Simulation summary

compound & symmetry & theory & result \\
\hline
YPtSn & P-62m, #189 & PBEsol + spin-orbit coupling & electrical resistivity along the a axis at room temperature 54 μΩ·cm; resistivity parallel to c at room temperature 20 μΩ·cm \\
BaSr2CuF8 & P-1, #2 & r²SCAN & enthalpy of formation -3.57 eV/atom \\